First-principles data

4H-SiC, (V_Si–N_C) defect complex by HSE (remark: N_C–v_Si can rearrange into a lower defect; v_Si(-4) may not be converged; v_Si can rearrange into a lower defect) -> Eb (N_C⁺¹ + V_Si⁻⁴ -> (N_C–V_Si)⁻³, positive if bound) 3.52 eV